the elementary step CH3C(CH2)CC(CH2)CH3* + * → CH3C(CH)CC(CH2)CH3* + H* on Ru(10-11) was studied in harmonic transition-state theory on r²SCAN+rVV10//rev-vdW-DF2 (remark: the same calculation in rev-vdW-DF2 missed its lab check on barriers), where its log10 of the rate constant of the forward reaction in s⁻¹ at 200 °C equals 11.6, its log10 of the rate constant of the forward reaction in s⁻¹ at 300 °C equals 11.9, its log10 of the rate constant of the forward reaction in s⁻¹ at 400 °C equals 12.1 and its log10 of the reverse rate coefficient in s⁻¹ per surface site at 300 °C, for unit coverages of the reacting species equals 5.5.
Within r²SCAN ΔSCF, a Ga atom (neighbours O at 1.81, 1.87 and 1.89 Å; H at 1.53 Å; nearest metal Ga at 3.04 Å; 1.53 Å from the defect) at interstitial H (charge -1; as H on metal; nearest metals Ga at 1.5 Å, In at 2.3 Å, Zn at 2.5 Å, Zn at 2.5 Å and Zn at 3.1 Å) in amorphous In-Ga-Zn oxide (In:Ga:Zn = 1:1:4) (remark: not checked against measurements; a learned potential made the glass; usually not the lowest form at this charge; includes a lasting rearrangement of the glass; without the cell's charged background, about 0.2 eV higher per unit of positive charge) is found to have a Ga 2p core-level binding energy shift relative to the Ga average in the defect-free film of -0.39 eV.
Within DFT (r2SCAN), the recoil ejection of F from the surface of pristine Si(100) in the p(2×2) buckled-dimer reconstruction after an uptake of 1.7 HF nm⁻² (outermost F atom with 1 F-Si bond to the surface, recoil along the outward surface normal, 1.18 nm² cell, 0 K) is found to have an initial length of the F–Si bond to the surface of 1.62 Å and a Bader charge on the kicked F atom before the kick of -0.86 e.
Within r²SCAN+rVV10, Pca2₁ ZrO2 with 6.25% Si on the cation sites ((111) film, +1% biaxial strain, Zr30Si2O64 SQS cell, single domain, axis 1 = long axis, axis 3 ∥ P (fluorite reference)) (remark: the polar phase is strongly distorted) is found to have an e33^clamped-ion of 0.50 C/m2, an e33 − e33^(0), with e33^(0) the clamped-ion term of -1.86 C/m2 and a clamped-ion elastic constant C33 of 442 GPa.
PdIn (Pm-3m) was studied in r²SCAN (VASP) (remark: not checked against measurements), where its ballistic-limit conductance per cross-sectional area, current crossing the (001) plane equals 0.833 ×10¹⁵ S/m², its ballistic-limit conductance per cross-sectional area, current crossing the (110) plane equals 0.812 ×10¹⁵ S/m², its ballistic-limit conductance per cross-sectional area, current crossing the (111) plane equals 0.845 ×10¹⁵ S/m² and its ballistic conductance per area, mean over all planes equals 0.828 ×10¹⁵ S/m².
C occupying one Si site near the interface between (1-100)-oriented 4H-SiC and its SiO2 overlayer (site coordinated to 4 C in the 4H-SiC layer, at a distance of 2.0 Å from interface 1) was studied in hybrid DFT (HSE06) (remark: one site in one model; this method missed its lab check; includes rebonding), where its optical transition level for charge -1 → 0 above EV of 4H-SiC equals 1.99 eV, its E(q = 0, geometry of q = -1) − E(q = 0, relaxed geometry) equals 1.09 eV and its ΔQ (0/-1) equals 5.5 amu^½ Å.
An In atom (bonded to 5 O; 3.50 Å from the defect) at an O vacancy holding two H (charge 0; as two H on metals; the missing O was bonded to 1 In, 1 Ga and 1 Zn; nearest metals Ga at 1.8 Å, Zn at 2.2 Å, In at 2.3 Å, Zn at 2.8 Å and Ga at 3.6 Å) in non-crystalline InGaZnO4 was studied in DFT (r2SCAN) (remark: not checked against measurements; a learned potential made the glass; includes a lasting rearrangement of the glass; with the core hole its sign may differ), where its In 1s binding energy shift in the initial-state approximation, relative to the In mean in the pristine film equals 0.15 eV and its change in the atom's initial-state In 1s binding energy on introducing the defect equals 0.18 eV.
Within DFT (r2SCAN), wurtzite AlN co-doped with Mg (8.33% of cation sites) and Hf (8.33% of cation sites) ((0001) growth plane, 0% biaxial strain, disorder represented by a single quasi-random Al40Mg4Hf4N48 supercell) (remark: not checked against measurements) is found to have a basal-plane static dielectric constant at fixed strain of 8.34 and an εzz (static, z ∥ c) at constant strain of 10.79.
Within r²SCAN with semicore states, an O atom (bonded to 2 In and 1 Ga at 1.86 to 2.13 Å) in amorphous phase of In-Ga-Zn-O with 3:1:2 cation stoichiometry (defect-free, melt-quenched sample 5) (remark: such values missed their lab check; a learned potential made the glass) is found to have a NQCC C_Q for ¹⁷O of 4.62 MHz.
the reaction cyclo[CH2CH2CHCHCH]* → CpH* + H* on Ni/Si-terminated NiSi(010) (axes b < a < c) was studied in rev-vdW-DF2, where its d(C–H) at the transition state for the bond being cleaved equals 1.46 Å, its ν‡ (magnitude of the imaginary frequency, fixed slab) equals 780 cm^-1, its Bader charge on the adsorbate in the transition state (net) equals -1.28 e and its zero-point energy contribution to the forward activation barrier equals -0.13 eV.
the gas-phase reaction MoCl5 + Si(OH)(OSiH3)3 → Mo(OH)Cl4 + SiCl(OSiH3)3 (second reactant: a molecular model of a lone silanol; surface modeled: silica) was studied in PW6B95-D3(BJ)//ωB97X-D3(BJ) (remark: not checked against measurements), where its ΔH_rxn at 298 K equals 9.4 kJ/mol.
Within DFT (r2SCAN), Si dangling bond back-bonded to two N and one O near the Si4O5N2/Si(001) interface (1.9 Å into the amorphous Si4O5N2 from interface 1, total charge +1, reaction: Si-H + H on an anion → bare Si + H2) (remark: one path at one site in one model; the bonds that change differ from those named; not checked against measurements) is found to have an energy of the transition state relative to the final state of 0.97 eV.